Computed values

[transition-state theory on r2SCAN+rVV10] Os adatom on Al(111) (remark: this method missed its lab check on barriers; it's partly embedded in the top layer; the prefactor is assumed, and may be tenfold off; only a scale, as the barrier is under 3 kT): rate per path of exchange with a surface atom (25 °C) = 5.6e+11 s⁻¹, rate per path of exchange with a surface atom (100 °C) = 1.1e+12 s⁻¹, rate per path of exchange with a surface atom (250 °C) = 2.8e+12 s⁻¹, rate per path of exchange with a surface atom (400 °C) = 4.8e+12 s⁻¹
[transition-state theory on PBEsol with r2SCAN+rVV10's prefactor] Mg adatom on Cu(110) (remark: the same calculation in r2SCAN+rVV10 missed its lab check on barriers; the prefactor is assumed, and may be tenfold off): rate per path of exchange with a surface atom (25 °C) = 6.7e+06 s⁻¹, rate per path of exchange with a surface atom (100 °C) = 9e+07 s⁻¹, rate per path of exchange with a surface atom (250 °C) = 1.7e+09 s⁻¹, rate per path of exchange with a surface atom (400 °C) = 8.9e+09 s⁻¹
[transition-state theory on PBEsol with r2SCAN+rVV10's prefactor] Pt adatom on Ta(100) (remark: the same calculation in r2SCAN+rVV10 missed its lab check on barriers; the prefactor is assumed, and may be tenfold off): rate per path of exchange with a surface atom (25 °C) = 1.3e-20 s⁻¹, rate per path of exchange with a surface atom (100 °C) = 3.9e-14 s⁻¹, rate per path of exchange with a surface atom (250 °C) = 9.2e-07 s⁻¹, rate per path of exchange with a surface atom (400 °C) = 0.011 s⁻¹
[transition-state theory on PBEsol] Mn adatom on Ti(0001) (remark: the same calculation in r2SCAN+rVV10 missed its lab check on barriers; the program warned about an electronic state; functionals disagree on its spin; the prefactor is assumed, and may be tenfold off): rate per path of exchange with a surface atom (25 °C) = 370 s⁻¹, rate per path of exchange with a surface atom (100 °C) = 41000 s⁻¹, rate per path of exchange with a surface atom (250 °C) = 8.6e+06 s⁻¹, rate per path of exchange with a surface atom (400 °C) = 1.7e+08 s⁻¹